First-principles data

* orthorhombic ZrSrSe3 (Pnma), temperature: 300: HSE06 lattice thermal conductivity in its best direction at 300 K by the Boltzmann equation in HSE06 2.40 W/(m K), mean lattice thermal conductivity with one isotope of each element at 300 K by the Boltzmann equation in HSE06 1.39 W/(m K), share of the heat-carrying phonons' scattering that is by four-phonon collisions at 300 K by the Boltzmann equation in HSE06 10.1 %, free path beyond which half of the heat is carried at 300 K by the Boltzmann equation in HSE06 7.1 nm, lattice thermal conductivity along a at 300 K by the Boltzmann equation in HSE06 0.92 W/(m K), lattice thermal conductivity along b at 300 K by the Boltzmann equation in HSE06 2.40 W/(m K)
* orthorhombic AlSiCN (Pmn2_1), temperature: 300, grain: 20: HSE06 lattice thermal conductivity in its best direction at 300 K by the Boltzmann equation in HSE06 304.08 W/(m K), mean lattice thermal conductivity with one isotope of each element at 300 K by the Boltzmann equation in HSE06 271.04 W/(m K), share of the heat-carrying phonons' scattering that is by four-phonon collisions at 300 K by the Boltzmann equation in HSE06 1.5 %, free path beyond which half of the heat is carried at 300 K by the Boltzmann equation in HSE06 454.8 nm, lattice thermal conductivity along a at 300 K by the Boltzmann equation in HSE06 304.08 W/(m K), lattice thermal conductivity along b at 300 K by the Boltzmann equation in HSE06 246.44 W/(m K)
* orthorhombic ordered Mg0.5Cd0.5Se (Pna2_1), temperature: 300: HSE06 lattice thermal conductivity in its best direction at 300 K by the Boltzmann equation in HSE06 5.74 W/(m K), mean lattice thermal conductivity with one isotope of each element at 300 K by the Boltzmann equation in HSE06 5.39 W/(m K), share of the heat-carrying phonons' scattering that is by four-phonon collisions at 300 K by the Boltzmann equation in HSE06 15.9 %, free path beyond which half of the heat is carried at 300 K by the Boltzmann equation in HSE06 142.3 nm, lattice thermal conductivity along a at 300 K by the Boltzmann equation in HSE06 4.97 W/(m K), lattice thermal conductivity along b at 300 K by the Boltzmann equation in HSE06 5.06 W/(m K)
* beta-ZnP2 (P21/c): HSE06 lattice thermal conductivity in its best direction at 300 K by the Boltzmann equation in HSE06 19.65 W/(m K), rise in the lattice thermal conductivity in HSE06 at 300 K with one isotope of each element 2.8 %